Simulation summary

According to DFT (r2SCAN), vacancy-assisted diffusion of substitutional Ge on Zr sites in monoclinic ZrO2 (path: the lowest for long-range travel along one line, charge -4) (remark: a rival form or path lies close; not checked against measurements) has a migration barrier at a hydrostatic volume change of -1.5% of 2.507 eV, a migration barrier at a hydrostatic volume change of +1.5% of 2.640 eV, a migration barrier at -2% biaxial strain in the (001) plane of 2.101 eV, a migration barrier at +2% biaxial strain in the (001) plane of 2.973 eV, a migration barrier at -1% strain under uniaxial stress along [100] of 2.481 eV and a migration barrier at +1% strain under uniaxial stress along [100] of 2.720 eV.
At the DFT (r2SCAN) level, Zn_i migration in 4H-SiC (path: the lowest for long-range travel within one plane, charge 0) (remark: a rival form or path lies close; a doubtful electronic state; it may have changed its form; not checked against measurements) shows a migration barrier at a hydrostatic volume change of -1.5% of 0.834 eV and a migration barrier at +1% strain under uniaxial stress along [100] in the most favourable orientation of 0.860 eV.
At the DFT (r2SCAN) level, C migration by the interstitial mechanism in HfO2 (space group Pca21) (path: the lowest for long-range travel along one line, charge +4) (remark: a rival form or path lies close; not checked against measurements) shows a migration barrier at a hydrostatic volume change of -1.5% of 0.817 eV, a migration barrier at a hydrostatic volume change of +1.5% of 0.932 eV, a migration barrier at -2% biaxial strain in the (001) plane of 0.781 eV, a migration barrier at +2% biaxial strain in the (001) plane of 0.977 eV, a migration barrier at -1% strain under uniaxial stress along [100] of 0.834 eV and a migration barrier at +1% strain under uniaxial stress along [100] of 0.912 eV.
According to DFT (r2SCAN), F migration by the interstitial mechanism in alpha-Al2O3 (space group R-3c) (path: the lowest for long-range travel within one plane, charge +1) (remark: a rival form or path lies close; not checked against measurements) has a migration barrier at a hydrostatic volume change of -1.5% of 1.886 eV, a migration barrier at a hydrostatic volume change of +1.5% of 1.943 eV, a migration barrier at -2% biaxial strain in the (001) plane of 1.822 eV, a migration barrier at +2% biaxial strain in the (001) plane of 2.016 eV, a migration barrier at -1% strain under uniaxial stress along [100] in the most favourable orientation of 1.896 eV and a migration barrier at +1% strain under uniaxial stress along [100] in the most favourable orientation of 1.922 eV.
According to DFT (r2SCAN), vacancy-assisted diffusion of substitutional Zr on In sites in bixbyite In2O3 (space group Ia-3, No. 206) (path: the lowest for long-range travel, charge -2) (remark: a rival form or path lies close; not checked against measurements) has a migration barrier at a hydrostatic volume change of -1.5% of 2.639 eV, a migration barrier at a hydrostatic volume change of +1.5% of 2.758 eV, a migration barrier at -2% biaxial strain in the (001) plane in the most favourable orientation of 2.376 eV, a migration barrier at +2% biaxial strain in the (001) plane in the most favourable orientation of 2.509 eV, a migration barrier at -1% strain under uniaxial stress along [110] in the most favourable orientation of 2.625 eV and a migration barrier at +1% strain under uniaxial stress along [110] in the most favourable orientation of 2.676 eV.
According to DFT-PBEsol, vacancy-assisted diffusion of substitutional Mn on Nb sites in Nb (path: the lowest for long-range travel) (remark: this method makes the host too soft in shear; an unconfirmed saddle; this method missed its lab check) has a migration barrier at a hydrostatic volume change of -1.5% of 1.467 eV, a migration barrier at a hydrostatic volume change of +1.5% of 1.323 eV, a migration barrier at -2% biaxial strain in the (110) plane in the most favourable orientation of 1.365 eV, a migration barrier at +2% biaxial strain in the (110) plane in the most favourable orientation of 1.317 eV, a migration barrier at -1% strain under uniaxial stress along [100] in the most favourable orientation of 1.406 eV and a migration barrier at +1% strain under uniaxial stress along [100] in the most favourable orientation of 1.383 eV.
According to DFT-PBEsol, vacancy-assisted diffusion of substitutional Ga on Ti sites in C54 TiSi2 (space group Fddd, No. 70) (path: the lowest for long-range travel along one line) (remark: a rival form or path lies close; not checked against measurements) has a migration barrier at a hydrostatic volume change of -1.5% of 3.962 eV, a migration barrier at a hydrostatic volume change of +1.5% of 3.663 eV, a migration barrier at -2% biaxial strain in the (001) plane of 4.077 eV, a migration barrier at +2% biaxial strain in the (001) plane of 3.514 eV, a migration barrier at -1% strain under uniaxial stress along [100] of 3.825 eV and a migration barrier at +1% strain under uniaxial stress along [100] of 3.788 eV.
At the DFT (r2SCAN) level, F_i migration in GaN (path: the lowest for long-range travel along one line, charge -1) (remark: a rival form or path lies close; not checked against measurements) shows a migration barrier at a hydrostatic volume change of -1.5% of 2.003 eV, a migration barrier at a hydrostatic volume change of +1.5% of 1.916 eV, a migration barrier at -2% biaxial strain in the (001) plane of 2.454 eV, a migration barrier at +2% biaxial strain in the (001) plane of 1.522 eV, a migration barrier at -1% strain under uniaxial stress along [100] of 2.037 eV and a migration barrier at +1% strain under uniaxial stress along [100] of 1.878 eV.
At the DFT-PBEsol level, vacancy-assisted diffusion of substitutional Mn on Mo sites in Mo (path: the lowest for long-range travel) (remark: a rival form or path lies close; a doubtful electronic state; it may have changed its form; this method missed its lab check) shows a migration barrier at a hydrostatic volume change of -1.5% of 1.112 eV, a migration barrier at a hydrostatic volume change of +1.5% of 1.165 eV, a migration barrier at -2% biaxial strain in the (110) plane in the most favourable orientation of 1.000 eV and a migration barrier at +2% biaxial strain in the (110) plane in the most favourable orientation of 1.064 eV.
At the DFT (r2SCAN) level, N_i migration in ZnO (path: the lowest for long-range travel, charge +1) (remark: a rival form or path lies close; the supercell may bias an open shell's anisotropy; not checked against measurements) shows a migration barrier at a hydrostatic volume change of -1.5% of 2.715 eV, a migration barrier at a hydrostatic volume change of +1.5% of 2.816 eV, a migration barrier at -2% biaxial strain in the (001) plane of 2.676 eV, a migration barrier at +2% biaxial strain in the (001) plane of 2.862 eV, a migration barrier at -1% strain under uniaxial stress along [100] in the most favourable orientation of 2.747 eV and a migration barrier at +1% strain under uniaxial stress along [100] in the most favourable orientation of 2.774 eV.
According to DFT (r2SCAN), F_i migration in monoclinic Ga2O3 (path: the lowest for long-range travel along one line, charge -1) (remark: not checked against measurements) has a migration barrier at a hydrostatic volume change of -1.5% of 0.475 eV, a migration barrier at a hydrostatic volume change of +1.5% of 0.544 eV, a migration barrier at -2% biaxial strain in the (001) plane of 0.479 eV, a migration barrier at +2% biaxial strain in the (001) plane of 0.575 eV, a migration barrier at -1% strain under uniaxial stress along [100] of 0.445 eV and a migration barrier at +1% strain under uniaxial stress along [100] of 0.573 eV.
According to DFT-PBEsol, vacancy-assisted diffusion of substitutional Cr on Rh sites in Rh (path: the lowest for long-range travel) (remark: it may have changed its form; this method missed its lab check) has a migration barrier at a hydrostatic volume change of -1.5% of 1.693 eV, a migration barrier at -2% biaxial strain in the (111) plane in the most favourable orientation of 1.661 eV and a migration barrier at +2% biaxial strain in the (111) plane in the most favourable orientation of 1.423 eV.
At the DFT-PBEsol level, Cu migration by the vacancy mechanism in fcc Ir (space group Fm-3m) (path: the lowest for long-range travel, on Ir's site, paired with a vacancy of Ir) (remark: a rival form or path lies close; this method missed its lab check) shows a migration barrier at a hydrostatic volume change of -1.5% of 2.486 eV, a migration barrier at a hydrostatic volume change of +1.5% of 2.336 eV, a migration barrier at -2% biaxial strain in the (111) plane in the most favourable orientation of 2.478 eV, a migration barrier at +2% biaxial strain in the (111) plane in the most favourable orientation of 2.155 eV, a migration barrier at -1% strain under uniaxial stress along [100] in the most favourable orientation of 2.364 eV and a migration barrier at +1% strain under uniaxial stress along [100] in the most favourable orientation of 2.269 eV.
At the DFT-PBEsol level, vacancy-assisted diffusion of substitutional Nb on Ru sites in Ru (path: the lowest for long-range travel) (remark: a rival form or path lies close; this method missed its lab check) shows a migration barrier at a hydrostatic volume change of -1.5% of 2.596 eV, a migration barrier at a hydrostatic volume change of +1.5% of 2.415 eV, a migration barrier at -2% biaxial strain in the (001) plane of 2.620 eV, a migration barrier at +2% biaxial strain in the (001) plane of 2.338 eV, a migration barrier at -1% strain under uniaxial stress along [100] in the most favourable orientation of 2.471 eV and a migration barrier at +1% strain under uniaxial stress along [100] in the most favourable orientation of 2.435 eV.
At the DFT (r2SCAN) level, Ar_i migration in Ge (path: the lowest for long-range travel, charge 0) (remark: this method missed its lab check) shows a migration barrier at a hydrostatic volume change of -1.5% of 1.292 eV, a migration barrier at a hydrostatic volume change of +1.5% of 1.255 eV, a migration barrier at -2% biaxial strain in the (001) plane in the most favourable orientation of 1.296 eV, a migration barrier at +2% biaxial strain in the (001) plane in the most favourable orientation of 1.232 eV, a migration barrier at -1% strain under uniaxial stress along [110] in the most favourable orientation of 1.213 eV and a migration barrier at +1% strain under uniaxial stress along [110] in the most favourable orientation of 1.198 eV.
According to DFT (r2SCAN), vacancy-assisted diffusion of substitutional N on O sites in wurtzite BeO (path: the lowest for long-range travel within one plane, charge +1) (remark: a rival form or path lies close; not checked against measurements) has a migration barrier at a hydrostatic volume change of -1.5% of 2.584 eV, a migration barrier at a hydrostatic volume change of +1.5% of 2.531 eV, a migration barrier at -2% biaxial strain in the (001) plane of 2.520 eV, a migration barrier at +2% biaxial strain in the (001) plane of 2.595 eV, a migration barrier at -1% strain under uniaxial stress along [100] in the most favourable orientation of 2.466 eV and a migration barrier at +1% strain under uniaxial stress along [100] in the most favourable orientation of 2.524 eV.